compound	symmetry	method	average Bader volume of Sr [Å³]	average Bader volume of Mg [Å³]	average Bader volume of Ag [Å³]	average Bader volume of Bi [Å³]
Sr₂MgAg₃Bi₄	P-4m2	r2SCAN+rVV10	22.4	8.2	25.3	38.8